DFT results

orthorhombic PrMnB4 (Pbam, No. 55) | DFT-r2SCAN | elastic stiffness constant C44: 160 GPa | elastic stiffness constant C55: 162 GPa | elastic stiffness constant C66: 164 GPa